## orthorhombic Hf3Nb2C2N3 (space group Imm2, No. 44)
r²SCAN results
formation energy: -1.41 eV/atom

## Zr6CN5 (space group P-3m1)
r²SCAN results
formation energy: -1.85 eV/atom

## monoclinic Sn3GeTe2Se2 (space group Cm, No. 8)
PET-OMat-S (machine-learned potential) results
formation energy: -0.30 eV/atom

## monoclinic In3GaTe2Se2 (space group Cm, No. 8)
PBE+D3(BJ) results
formation energy: -0.37 eV/atom

## rhombohedral GaAl4P4As (space group R3m, No. 160)
PET-MAD-S 1.6+D3(BJ) (machine-learned potential) results
formation energy: -0.65 eV/atom

## rhombohedral GeSb2Se4 (space group R3m, No. 160), nanosheet, number of layers: 1
optB88-vdW results
formation energy: -0.24 eV/atom

## Sc2InN3 (space group I4/mmm)
GGA-PBEsol results
remark: doubtful: it includes the strain energy of another functional's geometry
formation energy: -1.30 eV/atom

## orthorhombic ordered W0.5Mo0.5N (space group Imm2, No. 44)
r²SCAN results
remark: doubtful: it includes the strain energy of another functional's geometry
formation energy: -0.30 eV/atom

## thortveitite-type In2Ge2O7 (space group C2/m)
LDA results
remark: doubtful: it includes the strain energy of another functional's geometry
formation energy: -1.91 eV/atom

## monoclinic Mo3Al3SiGe2 (space group C2, No. 5)
r²SCAN results
formation energy: -0.31 eV/atom

## monoclinic Cd3HgS2Se2 (space group Cm, No. 8)
PET-OMAD-S+D3(BJ) (machine-learned potential) results
formation energy: -0.47 eV/atom

## tetragonal Zr2CN (space group P4/mmm, No. 123)
GGA-PBEsol results
formation energy: -1.48 eV/atom